Simulation summary

DFT (r2SCAN) gives an O atom (neighbours Zn at 1.93 Å (which has 4 O), Zn at 2.00 Å (4 O), Zn at 2.07 Å (3 O), In at 2.10 Å (5 O); 2.45 Å from the defect) at an O vacancy holding one H (charge +1; as H on metal; the missing O was bonded to 3 In and 1 Zn; nearest metals Zn at 2.0 Å, In at 2.1 Å, In at 2.2 Å, In at 2.7 Å and Zn at 2.8 Å) in amorphous ternary oxide containing indium and zinc in a mole ratio of 1 to 3 (remark: not checked against measurements; a learned potential made the glass; without the cell's charged background, about 0.2 eV higher per unit of positive charge; with the core hole its sign may differ) an O 1s binding energy shift in the initial-state approximation, relative to the O mean in the pristine film of 0.48 eV and an initial-state O 1s core-level binding energy shift relative to the same atom in the defect-free structure of 0.32 eV. hybrid DFT (HSE06) predicts that a Si atom (bonded to 1 N at 1.63 Å, 2 O at 1.65 to 1.67 Å and 1 Si at 2.29 Å; bonded to the added N; 0.2 Å into the Si0.5Ge0.5 from the interface) at an O vacancy with added N (charge -1; 0.1 Å into the Si0.5Ge0.5 from the interface) in a stack of SiO₂ on (001)-oriented Si₀.₅Ge₀.₅ strained to match the silicon lattice (remark: one small model of the interface; the alloy is an ordered stand-in; includes a wider rearrangement of the stack; atoms move off their sites) has a q_IAO(Si) in the ground state of 1.39 e. PBE0-D3(BJ)//ωB97X-D3(BJ) predicts that the gas-phase DEA reaction ScH₃ + e⁻ → ScH₂ + H⁻ (remark: not checked against measurements) has a 0 K thermochemical threshold energy of 2.26 eV. DFT (PBEsol) predicts that a 3-atom Bi cluster on monolayer h-BN (lowest form found, unreacted with the surface) (remark: the same calculation in r2SCAN+rVV10 missed its lab check) has an E_b/n relative to isolated adatoms (positive = attractive) of 1.85 eV, an E_(N−1) + E_1 − E_N (adsorbed clusters and isolated adatom) of 2.47 eV and an E_bind per atom, free-atom reference (positive = stable) of 1.89 eV. ωB97M-V/SMD//B3LYP-D4 with no outer waters gives the aqueous conversion of [Ca(HO2)(H2O)6]⁺ (distorted dodecahedral, singlet, ligand bound by 1 O and 1 OH, protonated at coordinated O) to [Ca(HO2)(H2O)5]⁺ (pentagonal bipyramidal, singlet, ligand bound by 1 O and 1 OH, protonated at coordinated O) (balanced by liquid water; ligand, in any protonation state: peroxide) (remark: not checked against measurements) a standard-state Gibbs free energy change (25 °C) of -5.2 kJ mol⁻¹. PBEsol on HSE06 geometries gives a Si vacancy (charge 0; 4.5 Å into the Si0.75Ge0.25 from the interface; nearest its centre are Ge at 2.0 Å, Si at 2.0 Å and Si at 2.4 Å) in a stack of SiO₂ on (110)-oriented Si₀.₇₅Ge₀.₂₅ strained to match the silicon lattice (remark: atoms' shifts narrowly missed their lab check; one small model of the interface) a defect-induced Si 2p BE shift in the initial-state approximation (one atom, 4.3 Å from the defect center) of -0.01 eV. r2SCAN+rVV10 predicts that a Si dangling bond back-bonded to three O atoms near the SiO₂/Si(110) interface (4.3 Å into the amorphous SiO2 from interface 2, total charge 0, reaction: Si• + H2 → Si-H + H) (remark: one path at one site in one model; the reactants have a lower arrangement; the products have a lower arrangement; the same calculation in HSE06 missed its lab check) has a reaction energy ΔE_r (E_FS − E_IS) of 0.17 eV. r2SCAN+rVV10 gives Cu adatom on freestanding monolayer 1T-HfS₂ (remark: depends on the cell's size; not checked against measurements) a binding energy of the free neutral atom to the sheet (positive if bound) of 2.92 eV.